Calculated properties

Formula & Symmetry & System & Method & Result \\
\hline
Ti₂Zr₃HfN₆ & Cm, monoclinic & +0.5% biaxial strain in the (001) plane & DFT-PBEsol & V/N 11.0 Å^3/atom \\
AlScGaInO₆ & Cm, monoclinic & +2.4% biaxial strain in the (001) plane & DFT-r2SCAN & directional harmonic mean hole mass ⟨1/m_h*⟩⁻¹ 2.703 m_e \\